Q: What does HSE06 give for O_i in amorphous InGaZnO₄ (Fermi level at the conduction band minimum, against ½O2) (remark: a learned potential made the glass; not checked against measurements, and a related check on crystals missed)?
A: The site-to-site variation (standard deviation) of ΔH_f for the defect with charge 0 is 0.20 eV and the site-to-site variation (standard deviation) of ΔH_f for the defect with charge -2 is 0.31 eV.